Calculated properties

Calculations on LuAsO4 (I41/a) with r²SCAN yield a ΔHf of -2.6 eV atom⁻¹.

With r²SCAN, we obtain for Ti7C6 (R-3m) a ΔHf of -0.9 eV atom⁻¹.

Calculations on NbOF3 (Imm2) with r²SCAN yield a net spin moment of 0.0 μ_B/atom.

With r²SCAN, we obtain for Hf3Zr5N2 (Ibam) a shear modulus G of 50 GPa and a Young's modulus of 132 GPa.

Calculations on Zr2SeS3 (Imm2) with r2SCAN+rVV10 yield a ΔHf of -1.7 eV atom⁻¹.

Calculations on NaTlCaLu4O8 (P2/c) with r²SCAN yield a ΔHf of -3.2 eV atom⁻¹.

Calculations on the (001) surface of Nd2Li2Ge3 (Cmcm) with r²SCAN yield a work function φ of 3.6 eV.

Calculations on Zr5ScN4 (C2/m) with r²SCAN yield a shear modulus G of 103 GPa and a Young's modulus of 259 GPa.

With HSE06, as a correction to r2SCAN+rVV10, we obtain for the (011) surface of ZnCrO4 (Cmcm) a HSE06 ionization potential of 8.91 eV and an EA (HSE06, most stable surface) of 5.56 eV.

Calculations on the (011) surface of TaIrB (Pnma) with r²SCAN yield a work function φ of 5.4 eV.

Calculations on YAgF4 (P3) with r²SCAN yield a ΔHf of -3.4 eV atom⁻¹.

With r2SCAN+rVV10, we obtain for CdCO3·H2O (C2/c) a calculated density of 4.02 g/cm3, an E_compound − E_competing phases of 64 meV/atom and a cohesion energy of 4.44 eV atom⁻¹.

Calculations on the (100) surface of VAg2KS4 (I-42m) with r²SCAN yield a surface formation energy of 0.2 J m⁻².

With r²SCAN, we obtain for TaScC2 (Pnma) a ΔHf of -0.6 eV atom⁻¹.

With r²SCAN, we obtain for AlInO3 (R32) a calculated density of 5.99 g/cm3, an E_compound − E_competing phases of 106 meV/atom and a cohesion energy of 5.37 eV atom⁻¹.

With HSE, we obtain for Ca15PbO16 (Im-3m) a calculated bandgap of 3.8 eV.

With r²SCAN, we obtain for the (100) surface of Co6Fe5Si (Immm) a surface formation energy of 2.6 J m⁻².

Calculations on Ba5Sr2O9 (P-1) with r²SCAN (remark: without LO-TO splitting) yield an ω_max(Γ) of 946 cm-1.

Calculations on the (010) surface of Ga2PtZr (Cmcm) with RPBE yield a ΔE_CO* (RPBE) of -0.64 eV, a DFT (RPBE) adsorption energy for C* of 2.16 eV and a RPBE adsorption energy of C relative to that of CO of 2.80 eV.

With r2SCAN+rVV10, we obtain for RbInTeSe (Fmmm) a ΔHf of -1.0 eV atom⁻¹.

With r²SCAN, we obtain for Ti3GeSiN6 (P2_1/m) (spin polarisation off) a ΔHf of -1.3 eV atom⁻¹.

Calculations on Al19Ti3Zr2Sc4 (Pmmm) with r²SCAN yield a ΔHf of -0.5 eV atom⁻¹.

Calculations on BeCaO2 (P3_121) with r²SCAN yield a K0 of 144 GPa.

Calculations on Al6Gd5LaO18 (P321) with r²SCAN yield a cell volume per atom of 10 Å³/atom.

Calculations on Cr4C3 (Cmmm) with r²SCAN yield a ΔHf of 0.1 eV atom⁻¹.

With r2SCAN+rVV10, with faces that a learned potential relaxed and DFT didn't, we obtain for Pt6La (R-3m) (face: (0 0 1)) an E_form of a 5 nm particle from MLFF-relaxed slabs not re-relaxed in DFT of -0.352 eV atom⁻¹.

Calculations on AlIr3Y3 (Cmcm) with r²SCAN yield a cell volume per atom of 21 Å³/atom.

With r2SCAN+U, we obtain for elpasolite CrNaRb2F6 an E_compound − E_competing phases of -57 meV/atom.

Calculations on Co12Fe2Mn5 (R3) with r²SCAN yield a max. atomic moment of 3.35 μ_B, a μ0M of 2.31 T, a Fermi-level spin polarization magnitude of 12 % and a FM stabilisation energy against the most favourable competing order of 75.1 meV per magnetic atom.

Calculations on MgAlSbTe (Pca21) with HSE yield a calculated bandgap of 2.4 eV.

With HSE, we obtain for V2MgO6 (R-3) a calculated bandgap of 3.9 eV.

With r2SCAN+rVV10, we obtain for ThYTlTe4 (P2/m) a ΔHf of -1.3 eV atom⁻¹.